Within LAK on r2SCAN geometries, an O atom (bonded to 1 In and 3 Zn; 3.15 Å from the defect) at an O vacancy (charge +2; the missing O was bonded to 3 In; nearest metals In at 2.1 Å, In at 2.2 Å, In at 2.2 Å, Zn at 3.0 Å and In at 3.2 Å) in amorphous-phase InGaZnO4 (remark: such values missed their lab check; a learned potential made the glass) is found to have a ¹⁷O quadrupole coupling constant (C_Q) of -1.20 MHz.